a-Ta₀.₇₄Hf₀.₂₆O₂.₃₇ was studied in r²SCAN+rVV10 (remark: a learned potential made the glass), where its electronic contribution to the dielectric constant equals 4.32 and its static dielectric constant ε_0 equals 19.4.
a-Ti₀.₅₉Al₀.₂₉Ta₀.₁₂O₁.₉₁₅ was studied in r²SCAN+rVV10 (remark: a learned potential made the glass), where its electronic contribution to the dielectric constant equals 4.52 and its static dielectric constant ε_0 equals 19.5.
a-Ga₀.₃₅Sn₀.₃₃Zn₀.₃₂O₁.₅₀₅ was studied in r²SCAN+rVV10 (remark: a learned potential made the glass), where its electronic contribution to the dielectric constant equals 4.00 and its static dielectric constant ε_0 equals 13.8.
Within r²SCAN+rVV10, a-Ge₀.₀₉Si₀.₁As₀.₂₇Se₀.₅₄ (remark: a learned potential made the glass) is found to have an electronic contribution to the dielectric constant of 6.78 and a static dielectric constant ε_0 of 9.26.
a-Si₀.₆₃Mg₀.₃₇O₁.₆₃ was studied in r²SCAN+rVV10 (remark: a learned potential made the glass), where its electronic contribution to the dielectric constant equals 2.43 and its static dielectric constant ε_0 equals 5.81.
Within r²SCAN+rVV10, amorphous zirconium aluminum oxynitride (Al/(Zr+Al) = 0.23, N/(N+O) = 0.28) (remark: a learned potential made the glass) is found to have an electronic contribution to the dielectric constant of 5.18 and a static dielectric constant ε_0 of 23.0.
Within r²SCAN+rVV10, a-In₀.₅₆Sn₀.₂₆Si₀.₁₈O₁.₇₂ (remark: a learned potential made the glass) is found to have an electronic contribution to the dielectric constant of 3.92 and a static dielectric constant ε_0 of 13.9.
amorphous silicon aluminum oxynitride (Al/(Si+Al) = 0.18, N/(N+O) = 0.73) was studied in r²SCAN+rVV10 (remark: a learned potential made the glass), where its electronic contribution to the dielectric constant equals 3.64 and its static dielectric constant ε_0 equals 7.79.
a-Hf₀.₇₁Ti₀.₂₉O₂ was studied in r²SCAN+rVV10 (remark: a learned potential made the glass), where its electronic contribution to the dielectric constant equals 4.67 and its static dielectric constant ε_0 equals 21.3.
Within r²SCAN+rVV10, amorphous Ti65Hf25Y10 oxide (remark: a learned potential made the glass) is found to have an electronic contribution to the dielectric constant of 5.01 and a static dielectric constant ε_0 of 25.4.
Within r²SCAN+rVV10, a-Zn₀.₇₃Hf₀.₁₉In₀.₀₈O₁.₂₃ (remark: a learned potential made the glass) is found to have an electronic contribution to the dielectric constant of 4.19 and a static dielectric constant ε_0 of 14.4.
a-Sn₀.₇₈Si₀.₂₂O₂ was studied in r²SCAN+rVV10 (remark: a learned potential made the glass), where its electronic contribution to the dielectric constant equals 3.73 and its static dielectric constant ε_0 equals 11.9.
a-Sn₀.₆In₀.₂₆Ga₀.₁₄O₁.₈ was studied in r²SCAN+rVV10 (remark: a learned potential made the glass), where its electronic contribution to the dielectric constant equals 4.28 and its static dielectric constant ε_0 equals 16.5.
a-Hf₀.₅₁Si₀.₃₈Al₀.₁₁O₁.₉₄₅ was studied in r²SCAN+rVV10 (remark: a learned potential made the glass), where its electronic contribution to the dielectric constant equals 3.31 and its static dielectric constant ε_0 equals 10.7.
Within r²SCAN+rVV10, a-Hf₀.₄₄Zr₀.₃₈Y₀.₁₈O₁.₉₁ (remark: a learned potential made the glass) is found to have an electronic contribution to the dielectric constant of 4.46 and a static dielectric constant ε_0 of 21.9.
amorphous Ta39Al37Zr24 oxide was studied in r²SCAN+rVV10 (remark: a learned potential made the glass), where its electronic contribution to the dielectric constant equals 3.93 and its static dielectric constant ε_0 equals 15.3.
a-Ge₀.₄₉Se₀.₅₁ was studied in r²SCAN+rVV10 (remark: a learned potential made the glass), where its electronic contribution to the dielectric constant equals 11.7 and its static dielectric constant ε_0 equals 23.3.
Within r²SCAN+rVV10, a-Zn₀.₁₈Ge₀.₀₅Te₀.₇₇O₁.₈₂ (remark: a learned potential made the glass) is found to have an electronic contribution to the dielectric constant of 4.38 and a static dielectric constant ε_0 of 20.3.
a-Nb₀.₅₅Hf₀.₄₅O₂.₂₇₅ was studied in r²SCAN+rVV10 (remark: a learned potential made the glass), where its electronic contribution to the dielectric constant equals 4.33 and its static dielectric constant ε_0 equals 18.1.
Within r²SCAN+rVV10, a-Al₀.₆₈Hf₀.₂Nb₀.₁₂O₁.₇₂ (remark: a learned potential made the glass) is found to have an electronic contribution to the dielectric constant of 3.55 and a static dielectric constant ε_0 of 14.0.
Within r²SCAN+rVV10, amorphous silicon aluminum oxynitride (Al/(Si+Al) = 0.2, N/(N+O) = 0.8) (remark: a learned potential made the glass) is found to have an electronic contribution to the dielectric constant of 3.79 and a static dielectric constant ε_0 of 8.22.
Within r²SCAN+rVV10, a-Si₀.₄₇Al₀.₂₅Zn₀.₁₆La₀.₁₂O₁.₆₅₅ (remark: a learned potential made the glass) is found to have an electronic contribution to the dielectric constant of 2.73 and a static dielectric constant ε_0 of 8.35.
Within r²SCAN+rVV10, amorphous H38Si34N28 at 1.779 g/cm³ (remark: a learned potential made the glass) is found to have an electronic contribution to the dielectric constant of 3.35 and a static dielectric constant ε_0 of 5.26.
Within r²SCAN+rVV10, a-Sn₀.₅₁Zn₀.₂₉Zr₀.₁₁In₀.₀₉O₁.₆₆₅ (remark: a learned potential made the glass) is found to have an electronic contribution to the dielectric constant of 4.31 and a static dielectric constant ε_0 of 17.2.